We ran DFT (r2SCAN) on the bcc Ta(110) / L12 Al3Sc(111) junction (listed from the bottom up, matched at 23:6 surface cells, strained by up to 1.9%, each crystal's close-packed rows turned from the last one's by 9°) (remark: this method missed its lab check; an idealized interface) and found that its work of adhesion between lower Ta and upper Al3Sc is 3.23 J/m^2.
When an O atom (bonded to 1 In, 1 Ga and 1 Zn at 1.84 to 2.19 Å) in amorphous InGaZnO4 (defect-free, quenched sample 2) is calculated with HSE06 on r²SCAN geometries (remark: such values missed their lab check; a learned potential made the glass), the ¹⁷O quadrupole coupling constant (C_Q) is 4.94 MHz.
We ran r²SCAN+rVV10 on the etch step (*N)3SiF + HF(g) → (*N)2SiF2 + *NH (HF breaking the Si-N back bond, with a neighbouring group of the surface as the proton's relay) on amorphous Si3N4 with 4.3 NH2 and 4.3 NH per nm² (at the Si that starts bonded to F at 1.61, N at 1.74, N at 1.74 and N at 1.75 Å, whose 1.74 Å bond breaks, 1.16 nm² cell) (remark: one patch of a glass that a learned potential made; one site of one small amorphous model; the saddle covers only a later part of the step; the surface is metastable, as it has a lower form) and found that its TS imaginary frequency (lower bound) is 1478 cm^-1.
We ran hybrid DFT (HSE06) on interstitial O near the interface of SiO2 on Si(001) under 1.5% biaxial compression (0.1 Å into the Si from interface 1, bonded to 2 Si at charge 0, bonded to 2 Si at charge -2) (remark: one site in one model; one charge is only metastable; this method missed its lab check; includes rebonding) and found that its mass-weighted displacement ΔQ between charge states 0 and -2 is 12.9 amu^½ Å.
We ran DFT-LDA on antipolar orthorhombic (Pbca) ZrO2 with Gd on 6.25% of the cation sites and compensating vacancies on 1.56% of the O sites (clamped to the polar phase's (111) plane at +1% biaxial strain, in its own lowest orientation, one quasi-random Zr30Gd2O63 cell) (remark: not checked against measurements) and found that its pseudocubic short-axis length is 5.037 angstrom, its pseudocubic lattice parameter bpc, with apc ≤ bpc ≤ cpc is 5.084 angstrom and its longest pseudocubic axis is 5.236 angstrom.
When GaN with 16.7% cation-site La doping in the layered-hexagonal (h-BN-type) phase, layers held planar (clamped to the wurtzite phase's (0001) plane at -2% biaxial strain, one quasi-random Ga40La8N48 cell) is calculated with DFT (PBEsol) (remark: not checked against measurements), the ΔE relative to the wurtzite film is 448.3 meV per formula unit.
We ran hybrid DFT (HSE06) on N substituting for O in monoclinic HZO (Pc) (polar orthorhombic phase, Hf and Zr in alternate (001) planes, charge +2, spin 1/2, on the O site with 2 Hf and 1 Zr at a mean 2.11 Å, about C1 symmetry, nucleus: Zr with 6 O at 2.05 to 2.23 Å and 1 N at 2.22 Å, 2.22 Å from the atom with the most spin) and found that its quadrupolar coupling constant of ⁹¹Zr is 24.9 MHz, its asymmetry parameter of the electric-field-gradient (EFG) tensor is 0.81, its Voronoi spin population of the atom is -0.008 electrons, its site-projected net spin of s character (PAW sphere) is -0.002 electrons and its d-projected spin magnetization within the atom's PAW sphere is -0.008 electrons.
When a surface O atom (bonded to Si, and to W of the adsorbate; 0.8 Å below the adsorbate-free surface's top heavy atom) beside reacted WF6 (split into F5W (on O) and F (on Si)) on dehydrated amorphous SiO2 with strained, exposed Si sites and 1.4 free OH/nm² (coverage 0.69 per nm²) is calculated with r²SCAN+rVV10 (remark: one small patch, and a learned potential made the glass; the surface is metastable, as it has a lower form; other products may be lower), the O–Si bond length is 1.66 angstrom and the surface–adsorbate O–W bond length is 1.83 angstrom.